Compound; System; Method; Remark; Result
amorphous mixed oxide of indium, gallium and zinc in the atomic proportions 2:1:1; O atom (neighbours Ga at 1.83 Å (which has 4 O), In at 2.19 Å (5 O), In at 2.21 Å (6 O), In at 2.58 Å (6 O)), pristine, quenched model 5; r2SCAN; "not checked against measurements; a learned potential made the glass"; initial-state O 1s binding-energy shift (relative to its element's mean in the defect-free film) -0.07 eV
one Mo atom on free-standing pristine monolayer 1H-MoS2, at 2% biaxial tension; -; r²SCAN+rVV10; "not checked against measurements; assumes that the spin changes freely"; barrier to pass through the sheet from its deepest site 2.16 eV
gas-phase EI fragmentation SiBrI + e⁻ → [SiI]⁺ + Br + 2e⁻; -; PBE0-D3(BJ)//ωB97X-D3(BJ); not checked against measurements; thermochemical threshold energy at 0 K 10.94 eV
gas-phase reaction CH3CH(CH3)NCHCHO → CH3CHCH2 + NHCHCHO; -; ωB97M(2)//PBE0-D3(BJ); not checked against measurements; reaction enthalpy at 298 K 99.8 kJ/mol